Simulation summary

Within rev-vdW-DF2//r2SCAN+rVV10, SiMe3Cl adsorbed on α-cristobalite SiO2(101) with 4.9 F per nm² (coverage 0.61 per nm², intact) (remark: not checked against measurements) is found to have an adsorption energy (negative if bound) of -0.37 eV.